Computed values

SiH4/a-HfO2 (6.7 F nm⁻²), non-dissociative adsorption, θ = 0.84 nm⁻²; r2SCAN+rVV10 (remark: one small patch, and a learned potential made the glass; the surface is metastable, as it has a lower form); shortest bond from adsorbate H to surface Hf: 2.50 Å; largest change in Si-H bond length on adsorption: 0.014 Å